tetradymite-type Sb$_2$SeTe$_2$ by LDA => E$_{form}$ -0.18 eV/atom
tetragonal V$_3$NbC$_4$ (space group P4/mmm, tetragonal) by rev-vdW-DF2 (remark: doubtful: it includes the strain energy of another functional's geometry) => E$_{form}$ -0.51 eV/atom
tetragonal Ba$_2$TaTiO$_6$ (space group P4/mmm, tetragonal) by r2SCAN => E$_{form}$ -3.36 eV/atom
CrTiNbN3 (space group P3m1) by r2SCAN (remark: doubtful: it includes the strain energy of another functional's geometry) => E$_{form}$ -1.07 eV/atom